DFT results

Compound; System; Theory; Remark; ΔEB(Zn 2p) with respect to the pristine-film Zn average [eV]
InGaZnO4 in a low-density amorphous state at 5.24 g/cm³; "Zn atom (neighbours O at 1.80, 1.89 and 2.10 Å; nearest metal Ga at 2.63 Å; 2.49 Å from the defect) at an O vacancy (charge +2; the missing O was bonded to 2 Ga and 2 Zn; nearest metals Zn at 1.8 Å, Zn at 2.5 Å, Ga at 2.5 Å, Ga at 2.6 Å and Zn at 3.5 Å)"; LAK ΔSCF on r2SCAN geometries; "not checked against measurements; a learned potential made the glass; includes a lasting rearrangement of the glass; without the cell's charged background, about 0.2 eV higher per unit of positive charge"; 0.92